First-principles data

Compound	Space group	Case	Method	Remark	Electron affinity (EA) [eV]
hexagonal La₃ZnAlS₇	P6₃, No. 173	(0001) surface, terminated by S (out of 4 S) over 3 La, from the bulk band edges	r2SCAN	-	2.55
Sc2V4O9	P2/c	(001) surface, ending in V over 3 O and Sc, from the bulk band edges	r²SCAN+U	-	3.26
rock-salt PbPo	-	(100) surface, terminated by PbPo over PbPo, from the bulk band edges	r²SCAN+rVV10	-	4.18
groatite (NaCaMn₂(HPO₄)₂(PO₄))	-	(101̄) surface, terminated by O (out of MnPO₂) over O, MnPO (out of MnPO₂) and O, from the bulk band edges	r²SCAN+U	-	2.04
tetragonal Sr₂MnTeO₆	I4/m, No. 87	(121) surface, terminated by half a layer of Te over SrO, from the bulk band edges	HSE06	-	1.72
rhombohedral Ba₂MgB₆O₁₂	R3̄, No. 148	(101̄1) surface, terminated by O over O and 2 B, from the bulk band edges	HSE06	-	0.67
monoclinic Ag₃SnP₇	P2₁/m, No. 11	(010) surface, terminated by half a layer of AgSnP over Ag, from the bulk band edges	r2SCAN	-	3.99
InAlSb2	I-42d	(001) surface, ending in half a plane of Sb over InAl, from the bulk band edges	r²SCAN+rVV10	-	3.81
rhombohedral Cu₃NbTe₃Se	R3m, No. 160	(112̄0) surface, terminated by half a layer of Cu₂Te₂ over CuNbTeSe, from the bulk band edges	HSE06	-	3.30
monoclinic Ba₅Bi₂O₁₀	Cc, No. 9	(001) surface, terminated by half a layer of O over Ba and O, from the bulk band edges	r2SCAN	-	1.32
monoclinic Sc₂Se₃	C2/c, No. 15	(131) surface, terminated by Sc₂Se₃ over Sc₂Se₃, from the bulk band edges	HSE06	-	4.21
SmCrS3	Pnma	(100) surface, ending in S over Sm, from the bulk band edges	r2SCAN	4f levels left out	5.11